Computed values

According to r2SCAN meta-GGA, FeTi₅Zn₄ (space group #123) (on the lattice of Zr5FeZn4) (remark: doubtful) has a total magnetic moment per atom of 0.27 μB per atom.
According to vdW-DF, TiIrCo4 (space group F-43m) (+2.4% uniaxial strain along [001]) has a total magnetic moment per atom of 0.96 μB per atom.
At the rev-vdW-DF2 level, brucite-type FeH₂O₂ shows a total magnetic moment per atom of 0.80 μB per atom.
According to PBEsol+SOC, FeSn2 (space group I4/mcm) (-2.4% biaxial strain in the (001) plane) has a total magnetic moment per atom of 0.43 μB per atom.
According to GGA-PBEsol, CaF₆Re (space group #148) (-1.6% uniaxial strain along [0001]) has a total magnetic moment per atom of 0.38 μB per atom.
At the r2SCAN meta-GGA level, Li2MnSnSe4 (space group I-4) (+3% biaxial strain in the (110) plane) shows a total magnetic moment per atom of 0.00 μB per atom.
At the PBEsol+SOC level, Co₂Ni₂PdPt₅ (space group #10) shows a total magnetic moment per atom of 0.66 μB per atom.
At the TM level, CeOF (space group P63/mmc) shows a total magnetic moment per atom of 0.33 μB per atom.